Simulation summary

## Pb₂SnO₆ in P4₂/mnm, no. 136
r2SCAN results
bulk modulus: 160 GPa